r2SCAN gives Cu2AuAl (Pmmn) a wavelength at the reflectance minimum of 450 nm and a R at the reflectance dip of 39 %.
r2SCAN predicts that Zn4NiBa (Immm) has a reflectance at a wavelength of 450 nm of 52 %, a reflectance at a wavelength of 550 nm of 56 %, a reflectance at a wavelength of 633 nm of 60 % and a reflectance at a wavelength of 650 nm of 60 %.
r²SCAN+rVV10 predicts that C12H19N5O2 (P-1) has a 2p orbital population per N atom (occupied states) of 3.2 and a DOS-weighted average of E − E_VBM over occupied N 2p states of -5.01 eV.
r²SCAN+rVV10 predicts that C8H10Cl2O2Ru (P-1) has a formation energy of -0.30 eV per atom.
r2SCAN gives AlAg4Ba (P-6m2) a bulk modulus B_0 of 64 GPa.
r2SCAN gives CaSi2 (P63mc) a reflectance at a wavelength of 450 nm of 48 %, a reflectance at a wavelength of 550 nm of 41 %, a reflectance at a wavelength of 633 nm of 40 % and a reflectance at a wavelength of 650 nm of 40 %.
r2SCAN predicts that MgRbPO4 (Pna21) has a mean Bader charge on rubidium atoms of 0.89 e, a mean Bader charge on magnesium atoms of 1.76 e, a mean Bader charge on phosphorus atoms of 3.89 e and a mean Bader charge on oxygen atoms of -1.64 e.
HSE06 gives IrIn3F (Cmmm) a computed E_g^SOC of 0.00 eV.